Computed values

Q: What does r²SCAN give for indium-doped ZnSe (F-43m) with a dopant concentration of 6.9×10²⁰ atoms/cm³ (3.12% of the zinc replaced) (periodic dopants in the neutral charge state, lattice vectors of the r2SCAN-relaxed undoped host, spin-orbit effects omitted) (remark: not checked against measurements; its carriers are neither clearly free nor bound)?
A: The mean energy of the minority-spin In s level in the conduction band (above the valence band edge) is 2.63 eV, the bottom of the minority-spin In s level in the conduction band (above the valence band edge) is 2.53 eV, the top of the minority-spin In s level in the conduction band (above the valence band edge) is 2.69 eV, the filling of the minority-spin In s level in the conduction band is 0.0 % and the share on In of the minority-spin In s level in the conduction band is 40 %.